HSE06 on r2SCAN geometries run on amorphous InGaZnO4 of low density (4.75 g/cm³), O atom (bonded to 2 Ga and 1 Zn; 2.86 Å from the defect) at an O vacancy (charge 0; the missing O was bonded to 2 Ga and 1 Zn; nearest metals Zn at 1.3 Å, Ga at 1.6 Å, Ga at 1.7 Å, Ga at 3.5 Å and In at 3.8 Å) (remark: such values missed their lab check; a learned potential made the glass) finished: quadrupole coupling C_Q of ¹⁷O = 5.67 MHz